First-principles data

At the hybrid DFT (HSE06) level, CsRbHfBr4I2 in Cm (remark: doubtful: it includes the strain energy of another functional's geometry) shows an energy of mixing from Rb2HfBr4I2 and Cs2HfBr4I2 in the C2/m structure of 2.747 meV/atom.